Formula  Symmetry  Case  Functional  Remark  Result
clean Si0.75Ge0.25(001)-2×1  -  band of the bend of SiH bonded to Ge and two Si (2 modes per cell) at the reacting site after the step Si2H6(g) → Si2H5* + H* (at the two atoms of one dimer (bare Si and bare Si)), 2.4 nm² surface cell  PBEsol  the product may have lower forms  harmonic wavenumber (intensity-weighted mean) 579 cm-1
amorphous SiO2 surface model (OH coverage = 4.1 nm⁻²)  -  band of the Si-O stretch of OH bonded to Si (mixed with the motion of the slab's own bonds; bend of OH bonded to Si; the lower in wavenumber of 2 such; 3 modes per cell) at the reacting site after the step O-H* + HfCl4 → O-HfCl3* + HCl, 1.5 nm² surface cell  PBEsol  such values missed their lab check in r2SCAN+rVV10; one small patch, and a learned potential made the glass; the product may have lower forms  harmonic wavenumber (intensity-weighted mean) 958 cm-1
β-Si3N4  -  N_Si, charge 0, C1 symmetry, local vibrational mode: the highest of 3 found about its light atoms, mostly of atoms other than the defect's N, in a phonon gap  PBEsol at r²SCAN's lattice  its lab check passed, but had no case like this; further local modes may be missing  harmonic wavenumber 832 cm-1
gaseous RhCl2Br  -  name: bromodichlororhodium  ωB97X-D3(BJ)  a ground state's spin is unsure  harmonic wavenumber (mode 1 of 6 in ascending order) 83 cm-1; harmonic wavenumber (mode 2 of 6 in ascending order) 89 cm-1; harmonic wavenumber (mode 3 of 6 in ascending order) 96 cm-1; harmonic wavenumber (mode 4 of 6 in ascending order) 314 cm-1; harmonic wavenumber (mode 5 of 6 in ascending order) 430 cm-1; harmonic wavenumber (mode 6 of 6 in ascending order) 445 cm-1
silicon (001) (clean, 2x1 reconstruction)  -  band of the Si-H stretch of SiH bonded to two Si and Sn (one mode per cell) at the reacting site after the step SiH4(g) → SiH3* + H* (at the two atoms of one dimer (bare Si and bare Sn)), 2.4 nm² surface cell  PBEsol  the product may have lower forms  harmonic wavenumber 2094 cm-1
zinc-blende ZnSe  F-43m  N on Se's site next to interstitial H, charge 0, C3v symmetry, local vibrational mode: the 3rd highest of 4, 2-fold degenerate  PBEsol at r²SCAN's lattice  -  harmonic wavenumber (64-site cell, one k-point) 504 cm-1
rutile SnO2  P42/mnm  C_O, charge +2, C1 symmetry, local vibrational mode: the 2nd highest of 3, mainly a stretch of O-C  r2SCAN  its lab check passed, but had no case like this  harmonic wavenumber 1260 cm-1; harmonic wavenumber (¹³C in place of ¹²C at the defect's C) 1228 cm-1; harmonic wavenumber (¹⁸O in place of ¹⁶O at an O 1.31 Å from the defect's C) 1236 cm-1
Si0.5Ge0.5(100)-(2×1), with one H on each dimer atom  -  band of the antisymmetric N-C stretch of CH3 bonded to N (mixed with the skeletal bend at Hf bonded to three N and Si; rock of CH3 bonded to N; 3 modes per cell) at the reacting site after the step Si-H* + Hf(NMe2)4 → Si-Hf(NMe2)3* + HNMe2, 1.2 nm² cell  PBEsol  one random arrangement of the alloy; the product may have lower forms  harmonic wavenumber (intensity-weighted mean) 1181 cm-1
monoclinic HfO2  P21/c  N_O–Sr_Hf pair, charge -1, at a 3-fold site of O, C1 symmetry, local vibrational mode: the only one  r2SCAN  its lab check passed, but had no case like this; may lie within the host's longitudinal optical band  harmonic wavenumber 853 cm-1; harmonic wavenumber (¹⁵N in place of ¹⁴N at the defect's N) 835 cm-1
beta-Ga2O3  C2/m  C_i, charge +2, C1 symmetry, local vibrational mode: the 3rd highest of 3  RPBE at r²SCAN's lattice  its lab check passed, but had no case like this; may lie within the host's longitudinal optical band  harmonic wavenumber 804 cm-1
4H-SiC  -  Ge_Si–H_i pair, 4H polytype, charge +1, Cs symmetry, local vibrational mode: the 2nd highest of 2, a bend or wag of H across its bond to C  RPBE at r²SCAN's lattice  -  harmonic wavenumber 923 cm-1
hydroxylated α-Al2O3(0001) with a bridging OH density of 15.3 nm⁻²  -  band of the O-H stretch of hydrogen-bonded OH bonded to two Al (one mode per cell) at the reacting site after the step O-H* + MoOCl4 → O-MoOCl3* + HCl, 1.4 nm² surface cell  PBEsol  such values missed their lab check in r2SCAN+rVV10; the product may have lower forms  harmonic wavenumber 3514 cm-1
sinoite (Si2N2O)  -  B_Si, charge -1, C1 symmetry, local vibrational mode: the 3rd highest of 3, in a phonon gap  HSE06 at r²SCAN's lattice  its lab check passed, but had no case like this; may lie within the host's longitudinal optical band  harmonic wavenumber 799 cm-1
gaseous ScOF  -  name: fluorooxoscandium  ωB97X-D3(BJ)  -  harmonic wavenumber (mode 1 of 3 in ascending order) 187 cm-1; harmonic wavenumber (mode 2 of 3 in ascending order) 622 cm-1; harmonic wavenumber (mode 3 of 3 in ascending order) 1003 cm-1
bare ruthenium (0001) substrate  -  band of the C-H stretch of CH2 bonded to C and three Ru (the higher in wavenumber of 2 such; one mode per cell) at the reacting site before the step Et* + H* → C2H6 (earlier: C2H6 dissociates at a bond to H), 1.0 nm² surface cell  r²SCAN+rVV10  such values missed their lab check in r2SCAN+rVV10  harmonic wavenumber 2403 cm-1; harmonic wavenumber with D in place of H 1765 cm-1
Ge-I  -  P_Ge–H_i pair, at the measured lattice, charge 0, C3v symmetry, local vibrational mode: the 2nd highest of 4, a bend or wag of H across its bond to Ge, 2-fold degenerate  PBEsol  the structure may be metastable in r2SCAN  harmonic wavenumber (64-site cell, one k-point) 668 cm-1